Computed values

Crystal  System  Theory  Remark  Infrared intensity (per cell, summed over both in-plane directions) [km/mol]
α-cristobalite SiO2(101) with a single-silanol density of 4.9 nm⁻²  band of the skeletal bend at CH bonded to two C and O (mixed with the skeletal bend at Al bonded to C and three O; rock of CH3 bonded to C; one mode per cell) at the reacting site after the step O-SiMe3* + AlMe2(OiPr) → O-AlMe(OiPr)* + SiMe4 (earlier: SiMe3(NMe2) binds at O-H and loses NMe2 as HNMe2), 1.6 nm² cell  PBEsol  not checked against measurements; the product may have lower forms; rough, from few k-points  5.4